Within rev-vdW-DF2, an isolated Zn adatom on the clean, Ti-terminated TiN(111) surface is found to have a distance to the nearest Ti atom (at its lowest site) of 2.66 Å, a height above the clean surface's outermost atom (at its lowest site) of 1.99 Å, a Bader charge (at its lowest site) of -0.47 e and a magnitude of its Hirshfeld spin moment (at its lowest site) of 0.01 μB.